Simulation summary

Within HSE06 ΔSCF, an added P atom (bonded to 3 Si at 2.22 to 2.28 Å; 3.9 Å into the Si from the interface) at P on Si's site with added H (charge 0; 3.2 Å into the Si from the interface) in a stack of SiO2 on Si(001) (remark: atoms' shifts narrowly missed their lab check; one small model of the interface) is found to have a core-level P 2p3/2 binding energy (from the valence band maximum of Si, calibrated to one measured line) of 128.20 eV. A P atom (bonded to 3 H, and to Hf of the surface) of intact adsorbed PH3 on fluorinated monoclinic HfO2(-111), with 18.3 F per nm² (coverage 0.76 per nm²) was studied in r2SCAN ΔSCF on r2SCAN+rVV10 geometries (remark: its lab check passed, but had no case like this; the surface is metastable, as it has a lower form; a bond of the surface opens), where its core-level P 2p3/2 binding energy (from the vacuum level of the adsorbate-free surface, calibrated to one measured line) equals 137.48 eV.